Simulation summary

rhombohedral Rb2Li2SrP2 (R-3m, No. 166) was studied in revTPSS (remark: doubtful: it includes the strain energy of another functional's geometry), where its formation energy equals -0.64 eV/atom.
Within LDA, tetragonal Ti2Ge (I4/mmm, No. 139) is found to have a formation energy of -0.57 eV/atom.
Within SOGGA, orthorhombic Al5Sb3O3 (Pmm2, No. 25) is found to have a formation energy of -1.00 eV/atom.
BaAg2VS4 (I222) was studied in PBEsol, where its formation energy equals -0.89 eV/atom.
tetragonal Sc2As (P4/nmm, No. 129) was studied in RPA@r2SCAN, where its formation energy equals -1.03 eV/atom.
hexagonal CaAuAl (P-62m, No. 189) was studied in PET-MAD-S 1.6 (machine-learned potential), where its formation energy equals -0.70 eV/atom.
Within LAK, ScPdCuZn (F-43m) is found to have a formation energy of -0.45 eV/atom.
Mg6TiO8 (Fm-3m) was studied in PBEsol, where its formation energy equals -2.83 eV/atom.
tetragonal RbBrF (I4/mmm, No. 139) was studied in HSE06, where its formation energy equals -1.87 eV/atom.
tetragonal InGa2P2As (I-4m2, No. 119) was studied in PBEsol, where its formation energy equals -0.29 eV/atom.
triclinic AsSe5F (P1, No. 1) was studied in HSE06+D3(BJ), where its formation energy equals -0.34 eV/atom.
cubic V6PtNi (Pm-3, No. 200) was studied in LDA, where its formation energy equals -0.30 eV/atom.
tetragonal MgHfN2 (I41/amd, No. 141) was studied in PBEsol, where its formation energy equals -1.62 eV/atom.
tetragonal FeCu2Ga4 (I4/mmm, No. 139) was studied in r2SCAN+rVV10 (remark: doubtful: a missing or small moment may come from starting with too little spin, or none), where its formation energy equals -0.01 eV/atom.
orthorhombic CsMgCuSe2 (Cmme, No. 67) was studied in HSE06 (remark: doubtful: it includes the strain energy of another functional's geometry), where its formation energy equals -1.12 eV/atom.
tetragonal HfTiLi (P4/nmm, No. 129) was studied in MS2 (remark: doubtful: it includes the strain energy of another functional's geometry), where its formation energy equals 0.20 eV/atom.
tetragonal Co2VSi3 (P-4m2, No. 115) was studied in RPA@r2SCAN, where its formation energy equals -0.33 eV/atom.
Within PET-OMat-S (machine-learned potential), tetragonal NbNi6Sn (P4/mmm, No. 123) is found to have a formation energy of -0.23 eV/atom.
TaPdCu4 (F-43m) was studied in PBEsol, where its formation energy equals -0.12 eV/atom.
rhombohedral Li2TlSbBr6 (R-3, No. 148) was studied in GAM, where its formation energy equals -1.10 eV/atom.
orthorhombic MgLuAlO4 (Imma, No. 74) was studied in optB88-vdW (remark: doubtful: it includes the strain energy of another functional's geometry), where its formation energy equals -3.30 eV/atom.
orthorhombic BeZnTe2 (Pmc21, No. 26) was studied in optB88-vdW, where its formation energy equals -0.42 eV/atom.
Within r2SCAN, tetragonal Ba2AgAu4Bi3 (P-4m2, No. 115) is found to have a formation energy of -0.53 eV/atom.
rhombohedral Ag5Sn (R32, No. 155) was studied in MACE-MPA-0 (machine-learned potential), where its formation energy equals -0.01 eV/atom.
Ir2Ag5 (C2/m) was studied in vdW-DF3-opt2, where its formation energy equals 0.33 eV/atom.
rhombohedral YRhF6 (R-3, No. 148) was studied in SevenNet-0 (machine-learned potential), where its formation energy equals -2.74 eV/atom.
Within WC, tetragonal ordered Hg0.5Zn0.5S (I-42d, No. 122) (remark: doubtful: it includes the strain energy of another functional's geometry) is found to have a formation energy of -0.51 eV/atom.
Within PET-OMAD-S (machine-learned potential), Ag2TeS3 (Cc) is found to have a formation energy of -0.03 eV/atom.
trigonal Cr2MoRh9 (P-3m1, No. 164) was studied in PET-OMat-S (machine-learned potential), where its formation energy equals -0.15 eV/atom.
Within MACE-MPA-0 (machine-learned potential), Nb4AuC2S (P-6m2) is found to have a formation energy of -0.62 eV/atom.
Within r2SCAN, rhombohedral PbSn4Te5 (R-3m, No. 166) is found to have a formation energy of -0.31 eV/atom.
Within HSE06, tetragonal MnCd3Se4 (P-42m, No. 111) is found to have a formation energy of -0.84 eV/atom.